Ti6GaBSb (P-6), +0.5% uniaxial strain along [0001] by MACE-MPA-0 (machine-learned potential) -> cell volume per atom 16 Å3/atom
CuZrN2 (R-3m) by MACE-MPA-0 (machine-learned potential) -> cell volume per atom 11 Å3/atom
In2AlAs3 (P3m1), under uniaxial strain of -3.6% in the [11-20] direction by MACE-MPA-0 (machine-learned potential) -> cell volume per atom 27 Å3/atom
TiWO5 (Pmc2_1) by PBEsol -> cell volume per atom 16 Å3/atom
CdZn9 (Amm2), under an applied pressure of 2.5 GPa by LDA -> cell volume per atom 14 Å3/atom
Ge2WO5 (C2/m) by PET-MAD-S 1.6 (machine-learned potential) -> cell volume per atom 15 Å3/atom
BaSrCaMgGe2O8 (P3m1) by PBE -> cell volume per atom 14 Å3/atom
Ba2FeSnO6 (P4/mmm), -1.5% uniaxial strain along [001] by PET-OMat-S (machine-learned potential) -> cell volume per atom 14 Å3/atom